Formula; Symmetry; Functional; Result
hafnium tin carbide MAX phase; -; r2SCAN; band centre from the Fermi level (filled shells, C 2p) -3.96 eV
Ba2AlTe4; P21/m; r²SCAN+rVV10; band centre from the Fermi level (filled shells, Te 5p) -2.24 eV